Calculated properties

Crystal  Symmetry  Case  Functional  Result
C20H14N4  P-1  at 3 GPa  r²SCAN+D3(BJ)  me* 1.63 m_e
NbCrW4CN5  Pm  -  DFT-HSE06  calculated band gap 0.00 eV